First-principles data

HSE06+D3 predicts that hexagonal ordered InTe0.5Se0.5 (P-6m2) (ordering with P-6m2 symmetry, 33% of pairs unlike) has a computed band gap of 0.72 eV.

DFT-HSE06 gives trigonal ZrTiSe2Te2 (P-3m1) a computed band gap of 0.00 eV.

DFT-HSE06 gives CsCl-type RhAl (biaxially strained by -2% in the (110) plane) a computed band gap of 0.00 eV.

r²SCANh predicts that tetragonal NaTaF6 (P42/mcm) (+6.75% [001]/[110] shear strain) has a computed band gap of 7.95 eV.

DFT (LDA) predicts that trigonal ordered Si0.25Ge0.75 (P3m1) ((0001) in-plane biaxial strain of +3%, no out-of-plane cell relaxation) has a computed band gap of 0.00 eV.

PBEsol+DMFT gives tetragonal Ru3Co2 (I4/mmm) (-2.4% uniaxial strain parallel to [001]) a computed band gap of 0.00 eV.

GFN1-xTB (tight binding) gives monoclinic ZrSe3 (P21/m) (-0.8% uniaxial strain parallel to [001]) (remark: doubtful: it relaxed to a cell whose proportions differ from the given one's by over 8%) a computed band gap of 0.04 eV. Measurements on unstrained ZrSe3 (ZrSe3 type, P21/m) find an optical gap of 1.25 eV.

HSEsol predicts that tetragonal WGa8 (I4/mmm) has a computed band gap of 0.00 eV.